Calculated properties

interstitial H in loosely packed, low-density amorphous InGaZnO4 (5.53 g/cm³), mean over O sites bonded to 1 In + 2 Ga by r2SCAN (remark: a learned potential made the glass; not checked against measurements) => energy relative to the mean O site, charge state +1 0.18 eV